Task: estimate the r2SCAN+rVV10 result for the band of the skeletal bend at CH bonded to two C and two Mo (one mode per cell) at the reacting site after the step Pt(MeCp)Me3 → Pt(MeCp)Me2* + Me* on clean Mo(110) surface (cell area 1.1 nm²) (remark: other bonds also changed, which the equation doesn't show; the product may have lower forms).
Answer: contrib. of named motion to band 19 %

Task: estimate the r2SCAN result for an O atom (bonded to 1 In, 1 Ga and 2 Zn; to 2 In, 1 Ga and 1 Zn without the defect; 2.57 Å from the defect) at interstitial H (charge -1; as H on metal; nearest metals Ga at 1.8 Å, In at 1.9 Å, Ga at 2.6 Å, In at 2.8 Å and Zn at 3.5 Å) in a-InGaZnO₄ obtained at a quenching rate of 3 K ps⁻¹ (remark: not checked against measurements; a learned potential made the glass; usually not the lowest form at this charge; includes a lasting rearrangement of the glass; without the cell's charged background, about 0.2 eV higher per unit of positive charge; with the core hole its sign may differ).
Answer: initial-state contribution to the O 1s binding energy shift from the average over O atoms in the defect-free film -0.10 eV and O 1s BE shift (initial state only, same atom, defective minus pristine) -0.26 eV

Task: estimate the r2SCAN+rVV10 result for the band of the symmetric B-H stretch of BH2 bonded to B and N (2 modes per cell) at the reacting site after the step N-H* + B2H6 → N-B2H5* + H2 on (0001) face of beta-Si₃N₄ carrying 6.0 NH₂ sites and 6.0 NH sites per nm² (cell area 1.5 nm²) (remark: the product may have lower forms).
Answer: average interatomic distance in the bonds that stretch 1.199 angstrom and Cartesian harmonic force constant k coupling the two atoms along their bond 20.4 eV/Å²

Task: estimate the transition-state theory on HSE06-D3(BJ) on r2SCAN+rVV10 geometries result for one Ar atom on free-standing graphene with a four-atom hole (one C and its three neighbours) (remark: not checked against measurements; assumes that the spin changes freely; rough, by a factor of ten or more; no tunnelling).
Answer: base-10 logarithm of the membrane-crossing rate per opening in s⁻¹ from the gas phase at 1 bar and 25 °C -78.0 and base-10 logarithm of the membrane-crossing rate per opening in s⁻¹ from the gas phase at 1 bar and 400 °C -31.4

Q: What does HSE06+D3(BJ)//r2SCAN+rVV10 give for 2-atom Re cluster on α-cristobalite SiO₂(101) with 4.9 F per 100 Å² (most stable configuration found, no reaction with the surface) (remark: the same calculation in r2SCAN+rVV10 missed its lab check; may include a change of the surface itself; rests on an intact structure that is metastable against reacting with the surface)?
A: The binding energy per atom relative to isolated adatoms (positive = bound) is 1.06 eV, the detachment energy of one atom to an isolated adatom is 2.12 eV and the average binding energy per atom of the supported cluster, free-atom reference (positive = bound) is 1.40 eV.

Q: What does r2SCAN-D4/SMD//B3LYP-D4 give for acid-mediated (H₃O⁺) hydrolytic scission of the Si–O bond in aqueous SiF₃-OGa(OH)₂(H₂O) (a molecular model of gallium silicate) (associative pathway, 3 additional explicit waters, etchant concentration 1 mol/L) (remark: this method missed its lab check; includes the metal's uptake of water; the metal may hold too few waters; forms with a further bridge, which can be much lower, were left out)?
A: The ΔG‡ of TS4 measured from the separated reactants at 25 °C (Si–O scission and H transfer) is 9.1 kJ mol⁻¹ and the G_rel of the product complex (25 °C, reference: infinitely separated reactants) is -16.1 kJ mol⁻¹.

Task: estimate the rev-vdW-DF2 with spin-orbit coupling result for parallel-stacked bilayer WSi₂N₄ (AbBcBbA BcCaCcB) (out-of-plane pressure of 4 GPa, stacking labeled bottom to top, anions in uppercase) (remark: not checked against measurements).
Answer: average electrostatic potential at the top-layer atoms relative to the bottom-layer atoms 256.3 mV

Task: estimate the r2SCAN+rVV10 result for the point defect W_{Bi} in BiSbTe₃ (space group P2/m) (chemically ordered alloy) (remark: the spin is unsure).
Answer: N_unpaired (q = +3) 0.0, N_unpaired (q = 0) 3 and local magnetic moment on the W atom in charge state 0, within its PAW sphere 2.25 Bohr magnetons

Task: estimate the detailed balance with unit sticking on optB88-vdW//rev-vdW-DF2 result for CHCOH on the (100) surface of iridium (remark: the same calculation in rev-vdW-DF2 missed its lab check on binding energies).
Answer: base-10 logarithm of the desorption rate constant in s⁻¹ at 200 °C -26.1, base-10 logarithm of the desorption rate constant in s⁻¹ at 300 °C -18.3 and base-10 logarithm of the desorption rate constant in s⁻¹ at 400 °C -12.9

Task: estimate the ωB97M-V/SMD//B3LYP-D4 result for the hydrolysis of the Si–C bond in SiF₃-CH₂Si(OH)₃ (a cluster model of SiC or SiCO) by water in aqueous solution (associative route in pure H₂O, 3 explicit waters in addition to the reactants) (remark: this method missed its lab check).
Answer: ΔG‡(25 °C, largest rise from reactants or any earlier minimum) 154.6 kJ mol⁻¹ and log10 of the per-bond transition state theory rate in s⁻¹ at 25 °C in pure H2O -14.3

Task: estimate the RPBE//rev-vdW-DF2 result for the reaction Rh(C2H4)2(acac)* → Rh(CH3C(O)CHC(CH2)O)(C2H4)2* + H* on Rh(211) precovered with 11.2 B per nm² (1.78 nm² cell, acac: acetylacetonate) (remark: it binds differently on the clean surface).
Answer: ΔE_TS relative to the clean surface (gas-phase reference for both) 0.48 eV

Q: What does RPBE//rev-vdW-DF2 give for Al(CH₂CHCH₂)Cl* dissociation to AlCl* + CH₂CHCH₂* on Ni₂Al₃(10-11)-Al (remark: this method puts whole depositions too far uphill)?
A: The reaction energy E_rxn, non-interacting separate adsorbates is -0.60 eV.

Task: estimate the r2SCAN+rVV10 result for a surface Si atom (bonded to 3 C, and to N of the adsorbate; 0.1 Å below the adsorbate-free surface's top heavy atom) beside reacted SiMe3(NMe2) (split into C4H12NSi (on C and Si) and CH3 (on Si)) on bare 4H-SiC(11-20) (adsorbed at an areal density of 0.93/nm²) (remark: other products may be lower).
Answer: shortest Si–C bond length 1.78 angstrom, longest Si–C bond 1.90 angstrom and substrate–adsorbate bond distance d(Si–N) 1.93 angstrom

Q: What does r2SCAN-D4/SMD//B3LYP-D4 with 12 explicit outer waters give for the formation of [Zr(C₃H₇NO₂)(OH)₄(H₂O)] and H₂O from [Zr(OH)₄(H₂O)₂] and C₃H₇NO₂ in aqueous solution (ligand, in any protonation state: β-alaninate) (remark: not checked against measurements, and ωB97M-V/SMD's mean absolute error on binding constants is 2.5 log units)?
A: The base-10 logarithm of the equilibrium constant at 25 °C is 3.4.

Q: What does HSE06 on r2SCAN+rVV10 geometries give for perovskite CaTiO3 with 6 Sr for Ca and 6 Hf for Ti in 8 formula units (one quasi-random cell, stress-free, space group P1) (remark: not checked against measurements)?
A: The calculated E_gap is 4.7 eV.

Q: What does r2SCAN ΔSCF on HSE06 geometries give for a Ga atom (bonded to 3 N at 1.90 to 1.94 Å and 1 S at 2.25 Å; bonded to the added S; 1.6 Å into the GaN from the interface at the N face (000-1) of GaN) at an N dangling bond (backed by three Ga) with S in place of the N (charge 0; 0.6 Å into the GaN from the interface at the N face (000-1) of GaN) in a stack of Al₂SiO₅/GaN(0001) stack (remark: atoms' shifts narrowly missed their lab check; one small model of the interface)?
A: The Ga 2p binding energy minus its average over interior sites of the GaN without the defect is -0.08 eV.

Task: estimate the r2SCAN+rVV10 result for W(CO)₆ on rutile TiO₂(110) with a fluorinated surface of 5.2 terminal and 5.2 bridging F per nm² (undissociated, 0.87 molecules/nm²) (remark: not checked against measurements; the gap nearly closes, so it's sensitive to the cell and method; depends on the slab's thickness; the surface is metastable, as it has a lower form).
Answer: adsorption energy (negative if bound) -0.50 eV

Q: What does HSE06 on r2SCAN geometries give for 4H-SiC (P63mc) doped with magnesium to 1.3×10²¹ cm⁻³ (2.78% of the carbon sites) (periodic array of neutral dopants, site beside 4 Si (quasi-cubic), at the undoped r2SCAN lattice, site symmetry 1, no spin-orbit coupling) (remark: not checked against measurements; another form is close in energy, and other methods may prefer it)?
A: The calculated first moment of the second-lowest in-gap impurity band, measured from the VBM is 2.01 eV, the calculated lowest energy of the second-lowest impurity band in the forbidden gap, measured from the valence-band maximum is 1.93 eV, the calculated top of the second-lowest impurity-state band lying in the gap relative to the valence band maximum is 2.13 eV, the fractional occupancy of the second-lowest impurity band within the band gap is 100 %, the Mg site projection of the second-lowest in-gap defect band is 3 % and the localization on the atoms neighbouring Mg of the second-lowest in-gap impurity band is 35 %.

Task: estimate the r2SCAN result for diffusion of the interstitial N along the Σ5 (310)[001] symmetric tilt grain boundary in fluorite NiSi2 (remark: not checked against measurements).
Answer: [001] migration barrier 1.73 eV, [1-30] migration barrier 1.88 eV, lowest-direction migration energy relative to bulk 1.32 eV and migration barrier in the easiest direction minus the bulk's, plus the segregation energy -0.65 eV

Task: estimate the r2SCAN+rVV10//rev-vdW-DF2 result for SiH₂CH₃ on the Si-terminated tetragonal MoSi₂(112) surface at an initial O coverage of 12.1 atoms/nm² (surface cell area 1.24 nm²) (remark: the same calculation in rev-vdW-DF2 missed its lab check on clean surfaces; the surface itself rearranges; the layer has a lower arrangement that the search missed; may include a further rebuilding of the surface).
Answer: ΔE_form with CH₄, SiH₄ and H₂ gases as the energy reference 0.08 eV and change in adsorption energy relative to the clean surface (positive = weaker binding) 0.75 eV

Q: What does LC-ωPBE-D3(BJ)/SMD//B3LYP-D4 give for the aqueous cleavage of the Si-C bond of SiH-CH2 at a corner of the cage Si4(CH2)6, whose other corners bear H (a cluster model of SiC) by acid hydrolysis with H3O⁺ (reactants plus 3 explicit H2O, etchant conc. 1 M, dissociative mechanism) (remark: this method missed its lab check; probably too high, as the hydronium must stay beside the bond)?
A: The ΔG‡(25 °C, largest rise from reactants or any earlier minimum) is 179.6 kJ mol⁻¹ and the log10 k (Eyring, per bond, k in s⁻¹, 25 °C, 1 M etchant) is -18.7.

Q: What does RPBE//r2SCAN+rVV10 give for the etch step (*Ge)2(*GeH)GeH + H2O(g) + H2O(g) → (*Ge)2GeH(OH) + *GeH2 + H2O(g) (H2O breaking the Ge-Ge dimer bond, with a second H2O as the proton's relay) on (100) germanium with a 2×1 dimer reconstruction and every dimer atom singly H-terminated (1.28 nm² surface cell) (remark: not checked against measurements)?
A: The pre-reaction coadsorption energy of the two molecules (negative values indicate binding) is 0.08 eV.

Q: What does HSE06 give for a Zn atom occupying a B lattice site in cubic boron nitride (space group No. 216) (charge 0, spin 1/2, about C3v symmetry, nucleus: N with 4 B at 1.56 to 1.57 Å, 2.38 Å from the atom with the most spin, mean of 3 alike)?
A: The ¹⁴N principal hyperfine coupling constant (smallest in magnitude) is 1.86 MHz, the ¹⁴N principal hyperfine coupling constant (middle by magnitude) is 1.92 MHz, the ¹⁴N hyperfine A-tensor eigenvalue with the largest absolute value is 12.2 MHz and the core spin-polarisation contribution to the ¹⁴N Fermi contact term is -3.32 MHz.

Q: What does HSE06//r2SCAN+rVV10 give for the reaction HCl(g) → HCl(surface, split or whole) on hydroxylated MgO(111) with 13.1 bridging OH/nm², plus 4.4 adsorbed HCl/nm² (0.92 nm² surface cell) (remark: not checked against measurements; a rebuilt layer, which a real surface needn't reach)?
A: The average reaction energy from zero to this coverage is -0.66 eV and the coverage-averaged reaction energy, 2.2 nm⁻² → this coverage is -0.59 eV.